Calculated properties

Crystal; Space group; System; Functional; Remark; Result
Al3Lu; Pm-3m; N_i-V_Lu; RPBE + defect scattering theory; not checked against measurements; Δρ0/c in the dilute limit 21.1 μΩ cm per at.%
aluminium; Fm-3m; F_i-V_Al; LAK + defect scattering theory; -; Δρ0/c in the dilute limit 3.82 μΩ cm per at.%
Al2Lu; Fd-3m; interstitial O next to a vacancy of Al; r2SCAN + defect scattering theory; not checked against measurements; Δρ0/c in the dilute limit 36.5 μΩ cm per at.%
Al3Ti; I4/mmm; interstitial N next to a vacancy of Ti, D022 structure; PBEsol + defect scattering theory; not checked against measurements; isotropic average of the dilute-limit defect resistivity per at.% 34.3 μΩ cm per at.%